| compound | case | functional | remark | hafnium-177 hyperfine interaction tensor eigenvalue closest to zero [MHz] | intermediate-magnitude principal value of the ¹⁷⁷Hf hyperfine tensor [MHz] | ¹⁷⁷Hf A-tensor eigenvalue of largest magnitude [MHz] |
|---|---|---|---|---|---|---|
| baddeleyite-type hafnium oxide | nitrogen atom occupying an oxygen lattice site next to an yttrium atom occupying a hafnium lattice site (N_O–Y_Hf), charge -1, spin 1/2, on the O site with 4 Hf at a mean 2.20 Å, about C1 symmetry, nucleus: Hf with 6 O at 2.04 to 2.30 Å and 1 N at 2.15 Å, 2.15 Å from the atom with the most spin | HSE06 hybrid DFT | this charge is never the stable one; the isotropic part lacks core polarization | -15.0 | -16.9 | -18.6 |